First-principles data

harmonic transition-state theory on RPBE//rev-vdW-DF2 run on the reaction MoO2I2* → MoO2I* + I* on Mo(321) precovered with 10.8 O per nm², 1.11 nm² cell (remark: the layer rearranges into a higher form than its reference, and a lower one may exist; it may split as it lands; may be too fast, as any rise to the separated fragments isn't counted) finished: log10 of the forward rate constant in s⁻¹ (200 °C) = 9.5, log10 of the forward rate constant in s⁻¹ (300 °C) = 10.0, log10 of the forward rate constant in s⁻¹ (400 °C) = 10.4
harmonic transition-state theory on r²SCAN+rVV10//rev-vdW-DF2 run on reaction Rh(CH2CHCHCH2)(Cp)* + O* → Rh(CH2CHCHCH2)* + cyclo[CH(O)CHCHCHCH]* on Rh(111) (remark: the same calculation in rev-vdW-DF2 missed its lab check on barriers; an adsorbate's ring lies on the surface, and has nearly left its metal; a lower path, on which other bonds change too, may exist; only an estimate, as no saddle converged; the slab's lower magnetic state isn't used) finished: log10 of the forward rate constant in s⁻¹ (200 °C, per site at unit coverages) = -4.6, log10 of the forward rate constant in s⁻¹ (300 °C, per site at unit coverages) = -1.6, log10 of the forward rate constant in s⁻¹ (400 °C, per site at unit coverages) = 0.5
harmonic transition-state theory on optB88-vdW//rev-vdW-DF2 run on reaction Ir(C2H4)(Cp)* → Ir(Cp)* + C2H4* on Ir(100) (remark: the same calculation in rev-vdW-DF2 missed its lab check on barriers; an adsorbate's ring lies on the surface, and has nearly left its metal; close to its periodic image, so may depend on the cell's size) finished: log10 of the forward rate constant in s⁻¹ (200 °C) = 1.9, log10 of the forward rate constant in s⁻¹ (300 °C) = 3.7, log10 of the forward rate constant in s⁻¹ (400 °C) = 5.0
harmonic transition-state theory on optB88-vdW//rev-vdW-DF2 run on the reaction Ru(CH3C(CH2)CC(CH2)CH3)(dmpd)* → Ru(dmpd)* + CH3C(CH2)CC(CH2)CH3* on Ru(10-11), dmpd: 2,4-dimethylpentadienyl (remark: the same calculation in rev-vdW-DF2 missed its lab check on barriers; close to its periodic image, so may depend on the cell's size) finished: log10 of the forward rate constant in s⁻¹ (200 °C) = 7.6, log10 of the forward rate constant in s⁻¹ (300 °C) = 8.6, log10 of the forward rate constant in s⁻¹ (400 °C) = 9.4